α-cristobalite SiO2(101) with 4.9 single silanols per nm², N atom (in C4H12N2Si; bonded to 2 C and Si) of the adsorbed product of the step O-SiH(NMe2)2* + H → O-Si(NMe2)2* + H2 (earlier: SiH(NMe2)3 binds at O-H and loses NMe2 as HNMe2), coverage 0.61 per nm²
functional: r²SCAN on r²SCAN+rVV10 geometries
remark: the product may have lower forms
atoms-in-molecules (AIM) charge on N in the ground state: -1.56 e
net Bader charge of the core-ionized nitrogen atom, core-hole charge included: -1.34 e
ΔN_Bader of the adsorbate (core-hole state minus ground state, overestimates charge transfer): 0.10

cubic Ta (elemental tantalum) (#229), N at an interstitial site (N_i), 108-atom host supercell
functional: r²SCAN
net Bader charge of nitrogen: -1.78 e
shortest N-Ta interatomic distance: 2.03 Å
nearest-neighbour coordination of nitrogen: 6
Ω_rel: 6.8 Å³
lowest principal component of the defect's elastic dipole: 5.7 eV
intermediate eigenvalue of the elastic dipole tensor: 5.7 eV